Simulation summary

crystal; space group; system; theory; result; measured
(110) zinc-blende gallium(III) phosphide surface; -; 3.8 Å thin film; MS2; electron affinity χ 3.73 eV; electron affinity = 3.45 eV (single crystal, (110) face, cleaved surface, approximate preliminary value, photoemission)
Ag2CdO4; I41/amd; -; DFT (PBE); "a 5.983 Å; lattice parameter c 11.98 Å"; -
tungsten disulphide (WS2); P63/mmc; neutral W vacancy (VW), tungsten-rich, 24 atoms/cell; PBE+D3(BJ); defect formation energy 6.44 eV; -
AgAs2LaZn; P3m1; -; HSE06@PBE; calculated E_gap 0.67 eV; -
wurtzite CdS; P63mc; neutral Cd vacancy, 36-atom cell, S-rich; DFT (PBEsol); defect formation energy 2.80 eV; -
(001) NaCl-type gadolinium mononitride surface; -; 4.9 Å thin film; DFT (PBEsol); magnetization M 3.50 μB/atom; -
(11-20) AsGaILi surface; R3m; 10.4 Å thin film; DFT (PBE); surface energy per unit area 0.33 J m⁻²; -
cubic diamond (carbon); -; (111) face, 16.5 Å film with H-terminated surfaces; PBE+D3(BJ); ionisation energy 3.42 eV; -